Calculated properties

Q: What does r2SCAN give for MnPd6Ga2 (C2/m)?
A: The states at the Fermi level is 0.45 per eV per atom.

Q: What does r2SCAN give for Mg2Pt2In (P4/mbm)?
A: The states at the Fermi level per eV per atom of its element (Pt 5d) is 0.14, the states at the Fermi level per eV per atom of its element (In 5s) is 0.058 and the states at the Fermi level per eV per atom of its element (In 5p) is 0.39.

Q: What does r2SCAN+U give for CaFeF5 (P21/c, #14)?
A: The hole mass (along b) is 4.1 m_e and the hole mass (at 2° from the normal to the bc plane) is 23 m_e.

Task: estimate the r2SCAN+U result for Zn2Cr2O7 (Cm).
Answer: elastic constant (C11) 174 GPa, elastic constant (C12) 79.8 GPa, elastic constant (C13) 75.2 GPa, elastic constant (C22) 173 GPa, elastic constant (C23) 108 GPa and elastic constant (C33) 189 GPa

Q: What does r2SCAN give for BaYPuO6 (P-31c)?
A: The shear modulus is 30.3 GPa, the Young's modulus is 79.8 GPa, the Poisson ratio is 0.32, the density is 5.93 g/cm³, the hydrostatic bulk modulus is 61.4 GPa and the universal anisotropy index is 1.3.

Q: What does r2SCAN give for Ni3RuB2 (C2/m, #12)?
A: The colour CIELAB (L*) is 77, the colour CIELAB (a*) is 3, the colour CIELAB (b*) is 8 and the colour CIELAB (C*) is 9.

Task: estimate the r2SCAN+rVV10 result for Cs2KTl3Cl6 (C2/m, #12).
Answer: distance to the next valence band 0.01 eV

Q: What does r2SCAN+U give for KNpO3 (Pnma)?
A: The net moment is 0.4 μB per atom.

Q: What does r2SCAN+rVV10 give for Ba2InBiO (P21/m, #11)?
A: The volume is 33 Å³ per atom.

Task: estimate the r2SCAN+U result for FeZrTaO6 (P42nm, #102).
Answer: energy above hull 41 meV/atom, density 6.67 g/cm³ and formation energy with spin-orbit coupling -2.966 eV/atom

Task: estimate the r2SCAN result for Ca2Au3As (Fmmm).
Answer: unscreened plasma energy of free electrons 3.46 eV, least unscreened plasma energy over polarisations 1.32 eV, lowest plasmon 11.88 eV, plasmonic quality −ε1/ε2 at 633 nm 0.07, sunlight absorbed by an opaque piece 47 % and daylight through a 10 nm film 32 %

Q: What does r2SCAN give for UNpZr2N4 (P2/m, #10)?
A: The states at Fermi level with spin-orbit coupling is 0.44 per eV per atom.

Task: estimate the r2SCAN result for Ca2PtAu3Ga4 (P-4m2, #115).
Answer: states at the Fermi level per eV per atom of its element (Ca 3d) 0.36, states at the Fermi level per eV per atom of its element (Pt 5d) 0.34, states at the Fermi level per eV per atom of its element (Au 5d) 0.10, states at the Fermi level per eV per atom of its element (Ga 4s) 0.047 and states at the Fermi level per eV per atom of its element (Ga 4p) 0.46

Q: What does r2SCAN+U give for SrNpHfO6 (P-31c)?
A: The mean Bader charge (Sr) is 1.71 e, the mean Bader charge (Np) is 2.81 e, the mean Bader charge (Hf) is 2.67 e and the mean Bader charge (O) is -1.20 e.

Task: estimate the r2SCAN+U result for manganosite (manganese(II) oxide).
Answer: electron density of states mass 0.31 m_e, effective density of conduction states at 300 K 4.4e+18 per cm³, distance to the next conduction band of its spin 2.41 eV, hole mass 1.2 m_e, hole density of states mass 2.5 m_e and effective density of valence states at 300 K 9.6e+19 per cm³

Task: estimate the r2SCAN+rVV10 result for Ba3SrPd2 (C2/m, #12).
Answer: field gradient Vzz (Sr) 1.38 ×10²¹ V/m², field gradient's asymmetry (Sr) 0.08, quadrupole coupling size (Sr) 10.2 MHz and highest NQR line (Sr) 1.70 MHz

Q: What does r2SCAN give for Zr4ZnGeC2 (P-6m2)?
A: The energy of formation is -0.7 eV per atom.

Task: estimate the r2SCAN+rVV10 result for AuGa2Se4 (P-42m, #111).
Answer: mean interband ε2 from 800 to 2500 nm 3.0

Q: What does r2SCAN give for Cd(BF4)2 (C2/c)?
A: The r2SCAN gap without the coupling is 6.72 eV.

Task: estimate the r2SCAN result for La4Ir3Ga16 (P4/mmm, #123).
Answer: unscreened plasma energy of free electrons 2.68 eV, least unscreened plasma energy over polarisations 1.76 eV, lowest plasmon 14.16 eV, sunlight absorbed by an opaque piece 43 %, daylight through a 10 nm film 18 % and width of hyperbolic range 0.00 eV

Task: estimate the r2SCAN result for V2Ru3In (P4/mmm, #123).
Answer: mean interband ε2 from 800 to 2500 nm 34

Q: What does r2SCAN give for Rh2AuGa (P4/mmm, #123)?
A: The field gradient Vzz (Rh) is 1.14 ×10²¹ V/m², the field gradient's asymmetry (Rh) is 0.00, the field gradient Vzz (Ga) is -1.14 ×10²¹ V/m², the field gradient's asymmetry (Ga) is 0.00, the quadrupole coupling size (Ga) is 4.71 MHz and the highest NQR line (Ga) is 2.35 MHz.

Q: What does r2SCAN give for LaScZn2 (P4/mmm)?
A: The unscreened plasma energy of free electrons is 3.78 eV, the least unscreened plasma energy over polarisations is 3.12 eV, the lowest plasmon is 12.23 eV, the plasmonic quality −ε1/ε2 at 633 nm is 0.01, the sunlight absorbed by an opaque piece is 41 % and the daylight through a 10 nm film is 22 %.

Task: estimate the r2SCAN+U result for NaInWF6 (P-31c).
Answer: electrons per atom (filled shells, In 5s) 1.9, band centre from the valence band top (filled shells, In 5s) -1.78 eV, electrons per atom (filled shells, In 5p) 0.3, band centre from the valence band top (filled shells, In 5p) -5.58 eV, electrons per atom (filled shells, W 5d) 3.3 and band centre from the valence band top (filled shells, W 5d) -4.30 eV

Task: estimate the HSE06 result for La4AgTe3 (P2/c).
Answer: theoretical band gap 0.0 eV

Q: What does r2SCAN give for Pd13B2 (P-1)?
A: The elastic constant (C24) is 7.4 GPa, the elastic constant (C25) is 4.6 GPa, the elastic constant (C26) is -17.1 GPa, the elastic constant (C34) is -1.1 GPa, the elastic constant (C35) is -4.5 GPa and the elastic constant (C36) is 4.8 GPa.

Task: estimate the r2SCAN result for Pd7Cu4Ag (C2/m).
Answer: mean interband ε2 from 800 to 2500 nm 49

Q: What does r2SCAN give for NaLiRhF5 (C2/c)?
A: The field gradient Vzz (Na) is 1.50 ×10²¹ V/m², the field gradient's asymmetry (Na) is 0.67, the quadrupole coupling size (Na) is 3.77 MHz, the highest NQR line (Na) is 2.02 MHz, the field gradient Vzz (Li) is 0.061 ×10²¹ V/m² and the field gradient's asymmetry (Li) is 0.71.

Q: What does HSE06 give for RbHoSeS (R3m, #160) (remark: 4f levels left out)?
A: The theoretical band gap is 2.9 eV.

Q: What does r2SCAN give for Ag2ZrF6 (P21/c, #14)?
A: The electrons per atom (filled shells, Ag 4d) is 10, the band centre from the valence band top (filled shells, Ag 4d) is -0.60 eV, the electrons per atom (filled shells, Zr 4d) is 1.5, the band centre from the valence band top (filled shells, Zr 4d) is -4.93 eV, the electrons per atom (filled shells, F 2p) is 5.6 and the band centre from the valence band top (filled shells, F 2p) is -3.90 eV.

Q: What does HSE06 give for TlAuSe (Imma, #74)?
A: The theoretical band gap with spin-orbit coupling is 0.00 eV.

Task: estimate the r2SCAN result for CuPO4 (P21/c, #14).
Answer: mean electron mass 2.70 electron masses